| Crystal | Space group | Case | Theory | Result |
|---|---|---|---|---|
| LaLuTaNbO8 | P2 | (010) in-plane biaxial strain of -1% | r2SCAN | conduction-band effective mass 3.05 m_0 |
| TiSnSi2O8 | Pmmm | - | rigid-ion Morse (force field) | Γ-point frequency of the computational cell's topmost phonon branch 1004 cm-1; ΔE vs. Immm order 26.61 meV atom⁻¹ |